Calculated properties

- BiSrK [P4/nmm]: r²SCAN bulk modulus B0 15 GPa
- NiSrSi2, (11-20) film, approximately 10 Å thick, indexed in the ordered unit cell, with Ir on the outermost Ni sites: PBEsol average nearest-neighbor distance ⟨dNN⟩ 2.520 Å, z_max − z_min of the atomic positions 8.508 Å, nearest-neighbour separation between a substitutional atom and the host film 2.338 Å
- Sn3Pd5Cu3 [Cm]: PET-OMat-S (machine-learned potential) elastic Debye temperature θD 219.6 K
- iron tetraboride [Pnnm], copper-for-iron substitution, substitution level 1/8: optB88-vdW near-Fermi-level density of states (DOS, window half-width ≈ 0.4 eV) 0.343 states/eV per atom